{"compound": "the gas-phase dissociation WOCl4(C2H4)⁺ (rearranged) → WOCl4 + C2H4⁺", "method": "ωB97M-V//ωB97X-D3(BJ)", "remark": "not checked against measurements", "dissociation energy at 0 K [eV]": 1.07}
{"compound": "Mo_Ta in a-Ni50Ta50", "system": "unweighted average over sites", "method": "PBEsol on r2SCAN geometries", "remark": "not checked against measurements; a learned potential made the glass; only 2 sites gave a value", "substitution energy (against bulk Mo and bulk Ta) [eV]": 0.07}
{"compound": "amorphous InGaZnO4 cooled from the melt at 3 K/ps", "system": "O atom (bonded to 1 In and 2 Ga; 2.71 Å from the defect) at interstitial H (charge -1; as a hydroxyl; nearest metals Ga at 2.2 Å, In at 2.5 Å, Zn at 2.6 Å, Ga at 2.7 Å and Ga at 2.8 Å)", "method": "HSE06 on r2SCAN geometries", "remark": "such values missed their lab check; a learned potential made the glass; it may ionize in a larger cell; metals trap two of the electrons, and in HSE06 such forms are almost never as stable as charge +1; includes a lasting rearrangement of the glass", "quadrupole coupling C_Q of ¹⁷O [MHz]": 6.45}
{"compound": "the aqueous cleavage of the Si-N bond of Si(NHSiH3)3-NH2 (a cluster model of silicon nitride) by acid hydrolysis with H3O⁺", "system": "3 further explicit waters, etchant at 1 mol/L, associative path", "method": "LC-ωPBE-D3(BJ)/SMD//B3LYP-D4", "remark": "this method missed its lab check; the change with temperature is unreliable; ωB97M-V's Si-N barriers are far below those from measured etch rates", "log10 of the Eyring rate per bond in s⁻¹ (80 °C, 1 mol/L of etchant)": 7.9, "log10 of the Eyring rate per bond in s⁻¹ (160 °C, 1 mol/L of etchant)": 7.6}
{"compound": "breakdown of W(CH3)Br already adsorbed on tungsten (110) into WBr* and CH3*", "method": "optB88-vdW//rev-vdW-DF2", "remark": "the same calculation in rev-vdW-DF2 missed its lab check", "activation barrier from the adsorbed reactant [eV]": 0.89}
{"compound": "orthorhombic Hf0.5Zr0.5O2 between W(001) electrodes", "system": "O atom (bonded to 2 Hf at 2.03 to 2.08 Å and 1 W at 2.04 Å; 2.1 Å into the orthorhombic Hf0.5Zr0.5O2 from the electrode's outer plane that the polarization points towards) in a stack", "method": "PBEsol ΔSCF on r2SCAN geometries", "remark": "atoms' shifts narrowly missed their lab check; one small model of the interface; the oxide's binding energies are probably too high", "core-level O 1s binding energy (from the Fermi level, calibrated to one measured line) [eV]": 531.10}
{"compound": "gas-phase abstraction Ir(acac)(cod) + OH → Ir(cyclo[CH2CH2CHCHCH2CHCHCH])(acac) + H2O", "system": "acac: acetylacetonate, cod: 1,5-cyclooctadiene", "method": "transition-state theory with Eckart tunneling on PW6B95-D3(BJ)//ωB97X-D3(BJ)", "remark": "not checked against measurements; overstated, as the saddle lies below the reactants", "log10 of the rate constant in cm³ molecule⁻¹ s⁻¹ (100 °C, high-pressure limit)": -10.0, "log10 of the rate constant in cm³ molecule⁻¹ s⁻¹ (200 °C, high-pressure limit)": -10.5, "log10 of the rate constant in cm³ molecule⁻¹ s⁻¹ (300 °C, high-pressure limit)": -10.9, "log10 of the rate constant in cm³ molecule⁻¹ s⁻¹ (400 °C, high-pressure limit)": -11.1}
{"compound": "first transition state in the aqueous cleavage of the Si-N bond of SiF3-NHSiH3 (a cluster model of silicon nitride) by water (helped by H2PO4⁻)", "system": "3 further explicit waters, etchant at 1 mol/L, associative path; at this point: Si-O forms and 3 H transfers", "method": "ωB97M-V/SMD//B3LYP-D4", "Si-N Wiberg bond order (bond to the leaving group)": 0.82, "intrinsic atomic orbital charge on the central Si [e]": 1.96, "intrinsic atomic orbital charge on the leaving N [e]": -1.20, "Si-O Wiberg bond order (forming bond)": 0.40}
{"compound": "capture of a free electron by vapor-phase SiH2(NH2) with dissociation to SiH2⁻ + NH2", "method": "PBE0-D3(BJ)//ωB97X-D3(BJ)", "remark": "not checked against measurements", "thermochemical threshold energy at 0 K [eV]": 2.33}
{"compound": "pair of neutral Sn and Te atoms in vacuum", "system": "zero of energy at infinitely separated atoms, lowest electronic state obtained", "method": "scalar-relativistic r2SCAN", "remark": "not checked against measurements", "interaction energy (2.4 Å apart) [eV]": -3.928}
{"compound": "Cu(100) with Cr in a quarter of its top layer", "method": "GGA-PBEsol", "remark": "the added element's arrangement is assumed", "work function [eV]": 4.46}
{"compound": "bixbyite indium oxide", "system": "Mo_{In}–C_{O} complex, C1-symmetric defect with net charge +3", "method": "HSE06 at r2SCAN's lattice", "bond length C-O (at the defect) [Å]": 1.302}
{"compound": "amorphous Si3N4 with 4.3 NH2 and 4.3 NH per nm²", "system": "reaction N-H* + SiH3Me → N-SiH2Me* + H2 (SiH3Me = methylsilane), 1.16 nm² cell", "method": "HSE06-D3(BJ)//r2SCAN+rVV10", "remark": "not checked against measurements; its edge-sharing tetrahedra may be unusually reactive; one patch of a glass that a learned potential made; the slab has a lower form", "reaction energy (from the separated reactants to the adsorbed products) [eV]": -0.90, "reaction energy (from the separated reactants to the separated products) [eV]": -0.80, "desorption energy of the gaseous product [eV]": 0.11}
{"compound": "amorphous In-Ga-Zn oxide (In:Ga:Zn = 2:1:1)", "system": "In atom (bonded to 6 O; 3.75 Å from the defect) at an O vacancy holding two H (charge +2; as one H on metal and a hydroxyl; the missing O was bonded to 3 In; nearest metals In at 1.9 Å, In at 2.1 Å, In at 2.3 Å, In at 3.1 Å and Ga at 3.3 Å)", "method": "LAK on r2SCAN geometries", "remark": "such values missed their lab check, which had only other elements; a learned potential made the glass", "quadrupole coupling C_Q of ¹¹⁵In [MHz]": 197}
{"compound": "aqueous Si–H oxidation of SiH3-H with peracetic acid as the oxidant", "system": "3 additional explicit water molecules, 1 M etchant, single-step oxidation", "method": "PBE0-D3(BJ)/SMD//B3LYP-D4", "remark": "this method missed its lab check", "Gibbs energy barrier at 25 °C (largest rise from the reactants or any minimum reached first) [kJ/mol]": 118.4, "log10 of the Eyring rate per bond in s⁻¹ (25 °C, 1 mol/L of etchant)": -8.0}
{"compound": "gaseous Ge2", "system": "name: digermanium", "method": "binary-encounter-Bethe (BEB) theory on Hartree-Fock orbitals with an ωB97M-V threshold", "remark": "not checked against measurements", "total electron-impact ionization cross section at 8 eV [Å²]": 0.165, "total electron-impact ionization cross section at 10 eV [Å²]": 1.83, "total electron-impact ionization cross section at 12 eV [Å²]": 3.31, "total electron-impact ionization cross section at 15 eV [Å²]": 5.08, "total electron-impact ionization cross section at 20 eV [Å²]": 7.15, "total electron-impact ionization cross section at 30 eV [Å²]": 9.07}
{"compound": "rhombohedral aluminum fluoride", "system": "C_{i}, at the chemical-potential limit giving the lowest formation energy, Δμ(C) = 0 eV (elemental reference)", "method": "r2SCAN with HSE06 band edges", "remark": "a lower state may be missing; not checked against measurements", "formation energy with Fermi level at valence band top (charge +1) [eV]": 2.52, "formation energy with Fermi level at valence band top (charge 0) [eV]": 6.96, "formation energy with Fermi level at valence band top (charge -1) [eV]": 14.26, "formation energy with Fermi level at valence band top (charge -2) [eV]": 24.42, "formation energy with Fermi level in mid gap [eV]": 6.96}
{"compound": "gas-phase reaction Pt(MeCp)(CH3)3 → Pt(MeCp)(CH3) + C2H6", "method": "r2SCAN-D4//PBE0-D3(BJ)", "remark": "not checked against measurements; a ground state's spin is unsure", "reaction enthalpy at 298 K [kJ/mol]": 97.9}
{"compound": "atomic Cl adsorbed on a free monolayer of MoS2, with one top S in 16 missing", "system": "areal density of adsorbates: 0.72 nm⁻²", "method": "HSE06-D3//r2SCAN+rVV10", "remark": "not checked against measurements", "adsorption energy (negative if bound) [eV]": -3.56, "adsorption energy (against half a free Cl2 molecule) [eV]": -2.25}
{"compound": "wurtzite AlN alloyed with Sc at 33.3% of the cation sites", "system": "(0001) epitaxial film, +1% biaxial strain, alloy modeled by one Al32Sc16N48 SQS", "method": "GGA-PBEsol", "remark": "not checked against measurements", "lattice constant a [Å]": 3.301, "lattice constant c [Å]": 4.900}
{"compound": "monoclinic CuAl", "space_group": "C2/m, no. 12", "system": "Ru_{Cu}, Cu 4i site having Al as its 1NN at 2.49 Å, cell setting with β = 125°", "method": "LAK + defect scattering theory", "remark": "not checked against measurements", "residual resistivity in the dilute limit (averaged over directions) [μΩ cm per at.%]": 13.1}
{"compound": "wz-CoO(0001) with 5.7 bridging OH nm⁻², as a model of the native oxide on cobalt", "system": "reaction O-H* + Ru(EtCp)2 → O-Ru(EtCp)* + EtCpH (Ru(EtCp)2 = bis(ethylcyclopentadienyl)ruthenium) at a full inhibitor layer of acetic acid (bound by AcOH + OH* → C2H3O2* + H2O; 5.7 per nm²), less one molecule per cell,, cell footprint 1.40 nm², gas pressure set to 10 Pa", "method": "transition-state theory on rev-vdW-DF2//r2SCAN+rVV10", "remark": "not checked against measurements; from a constrained structure, not a true saddle; this method nearly closes the oxide's gap; with estimated vibrations", "log10 of the rate constant of the reaction from the adsorbed state in s⁻¹ (250 °C)": -18.6}
{"compound": "CHOH* → HCO* + H* on Al/Sc-terminated Al3Sc(111)", "method": "harmonic transition-state theory on r2SCAN+rVV10//rev-vdW-DF2", "remark": "the same calculation in rev-vdW-DF2 missed its lab check on barriers", "log10 of the forward rate constant in s⁻¹ (200 °C)": 6.5, "log10 of the forward rate constant in s⁻¹ (300 °C)": 7.7, "log10 of the forward rate constant in s⁻¹ (400 °C)": 8.5, "log10 of the backward rate constant in s⁻¹ (300 °C, per site at unit coverages)": 1.4}
{"compound": "gaseous WH3", "system": "name: tungsten trihydride", "method": "ωB97M-V without VV10//ωB97X-D3(BJ)", "remark": "not checked against measurements", "mean static electronic polarizability [Å³]": 7.65}
{"compound": "elementary step SiBrN(CH3)2* + * → N(CH3)2* + SiBr* on tetragonal MoSi2(112) with Si termination", "method": "r2SCAN+rVV10//rev-vdW-DF2", "remark": "not checked against measurements; the surface itself rearranges", "reaction energy (each species adsorbed separately) [eV]": 0.05}
{"compound": "an isolated pair of neutral Sn and Pb atoms", "system": "lowest electronic state found, relative to the separate atoms", "method": "scalar-relativistic r2SCAN", "remark": "not checked against measurements", "interaction energy (0.4 Å apart) [eV]": 8873.2, "interaction energy (0.45 Å apart) [eV]": 6225.6, "interaction energy (0.5 Å apart) [eV]": 4524.6, "interaction energy (0.6 Å apart) [eV]": 2554.3, "interaction energy (0.7 Å apart) [eV]": 1485.8, "interaction energy (0.8 Å apart) [eV]": 894.9}
{"compound": "methyl-terminated amorphous SiO2 with residual OH (2.8 Si-CH3 and 1.4 OH per nm²), a model of SiOCH", "system": "reaction C-H* + RuO4 → C-(RuO4·H)* at a full inhibitor layer of octylphosphonic acid (bound by OctPO3H2 + OH* → PC8H18O3* + H2O; 0.7 per nm²), cell footprint 1.45 nm², gas pressure set to 10 Pa", "method": "transition-state theory on HSE06-D3(BJ)//r2SCAN+rVV10", "remark": "not checked against measurements; an unconfirmed saddle; one patch of a glass that a learned potential made; the slab may have a lower form; with estimated vibrations", "log10 of the rate constant of the reaction from the adsorbed state in s⁻¹ (250 °C)": 1.5}
{"compound": "Ru(0001) (clean surface)", "system": "Ti atom (in C6H18N3Ti; bonded to 3 N, and to 3 Ru of the surface) of the adsorbed product of the step Ti(NMe2)4 → Ti(NMe2)3* + NMe2*, adsorbed at an areal density of 0.99/nm²", "method": "RPBE ΔSCF on r2SCAN+rVV10 geometries", "remark": "not checked against measurements; the product may have lower forms; less sure for a transition metal in a compound", "core-level Ti 2p3/2 binding-energy shift (relative to Ti bonded to 4 N in gaseous Ti(NMe2)4, after adding the adsorbate-free surface's work function) [eV]": -0.99}
{"compound": "capture of a free electron by vapor-phase BF3(OH2) with dissociation to BF3⁻ + H2O", "method": "r2SCAN-D4//ωB97X-D3(BJ)", "remark": "not checked against measurements", "thermochemical threshold energy at 0 K [eV]": 0.74}
{"compound": "surface reaction MoO(OH)F2(ads) + H(ads) → MoOF2(ads) + H2O(ads) on Mo(110)", "method": "harmonic transition-state theory on r2SCAN+rVV10//rev-vdW-DF2", "remark": "the same calculation in rev-vdW-DF2 missed its lab check on barriers; the saddle is only one stage's, and another may be higher; DFT didn't follow the whole path", "log10 of the forward rate constant in s⁻¹ (200 °C, per site at unit coverages)": -5.2, "log10 of the forward rate constant in s⁻¹ (300 °C, per site at unit coverages)": -1.8, "log10 of the forward rate constant in s⁻¹ (400 °C, per site at unit coverages)": 0.6, "log10 of the backward rate constant in s⁻¹ (300 °C, per site at unit coverages)": 8.0}
{"compound": "gas-phase reaction CH3C(O)OH + Si(OH)(OSiH3)3 → H2O + Si(OSiH3)3(OC(O)(CH3))", "system": "second reactant: a molecular model of a lone silanol; surface modeled: silica", "method": "ωB97M-V//ωB97X-D3(BJ)", "remark": "not checked against measurements", "reaction enthalpy at 298 K [kJ/mol]": -3.5, "Gibbs energy of reaction at 100 °C and 1 bar [kJ/mol]": 14.5, "Gibbs energy of reaction at 200 °C and 1 bar [kJ/mol]": 18.9, "Gibbs energy of reaction at 300 °C and 1 bar [kJ/mol]": 23.1, "Gibbs energy of reaction at 400 °C and 1 bar [kJ/mol]": 27.2}
{"compound": "amorphous In-Ga-Zn-O (In:Ga:Zn = 4:2:3)", "system": "Zn atom (bonded to 5 O; 3.97 Å from the defect) at interstitial H (charge -1; as H on metal; nearest metals In at 2.0 Å, In at 2.0 Å, In at 2.3 Å, Zn at 3.0 Å and Zn at 3.0 Å)", "method": "LAK on r2SCAN geometries", "remark": "such values missed their lab check; a learned potential made the glass; usually not the lowest form at this charge; includes a lasting rearrangement of the glass", "quadrupole coupling C_Q of ⁶⁷Zn [MHz]": -18.2}